{"compound": "amorphous Ga-Zn oxide (Ga:Zn = 1:5)", "system": "Zn atom (bonded to 4 O; 3.12 Å from the defect) at interstitial H (charge -1; as a hydroxyl; nearest metals Zn at 2.4 Å, Zn at 2.4 Å, Zn at 2.6 Å, Zn at 2.6 Å and Zn at 2.7 Å)", "method": "LAK on r2SCAN geometries", "remark": "such values missed their lab check; a learned potential made the glass; metals trap two of the electrons, and in HSE06 such forms are almost never as stable as charge +1; includes a lasting rearrangement of the glass", "⁶⁷Zn NQCC (C_Q) [MHz]": 24.1}